DFT results

With WC, we obtain for Sc₃RuGa₂Al₃ [P6̄2m, no. 189] a density of states within about 0.2 eV of the Fermi level of 0.540 states/eV per atom. With N12, we obtain for Y₂ZrP₃ [I4/mmm, no. 139] (+1% (001) biaxial strain) a density of states within about 0.2 eV of the Fermi level of 0.253 states/eV per atom, an energy relative to the unstrained cell of 3.407 meV/atom and a mean in-plane stress, positive in tension of 2.887 GPa. With optB88-vdW, we obtain for MoO₂I₂ [C2/c, no. 15] (at a pressure of 6 GPa) a density of states within about 0.2 eV of the Fermi level of 0.151 states/eV per atom. Calculations on Ga₅N₄As [I4̄m2, no. 119] (using the Al₅N₄As cell parameters) with r²SCAN yield a density of states within about 0.2 eV of the Fermi level of 0.065 states/eV per atom.